First-principles data

Calculations on PdBa₄F₁₀ in I4/m, No. 87 (spin-restricted) with HSE06 yield a calculated VBM–CBM gap of 4.49 eV.
With r2SCAN, we obtain for CoFe₅Mn₄ in P4mm, No. 99 a formation energy per atom of -0.03 eV/atom.
With HSE06+D3, we obtain for PdCu₂TlO₄ in I4/mmm, No. 139 a calculated VBM–CBM gap of 1.32 eV.
With r2SCAN, we obtain for PdScSi in P6̄2m, No. 189 a cell volume per atom of 16.4 Å3/atom.
With r2SCAN, we obtain for Mn₅CuNa₄O₁₀ in C2/m, No. 12 a formation energy per atom of -1.94 eV/atom.
With HSE06+D3, we obtain for Bi₂O₂Se in P3̄m1, No. 164 a calculated VBM–CBM gap of 2.00 eV.
With r2SCAN, we obtain for AgLiO₂ in I4₁22, No. 98 a density of 5.26 g cm⁻³, an E_hull (compound itself excluded from the hull) of 35 meV per atom and a cohesive energy Ec of 3.40 eV/atom.
With r2SCAN, we obtain for IrCu₂Na₂O₆ in C2/m, No. 12 a cell volume per atom of 11.4 Å3/atom.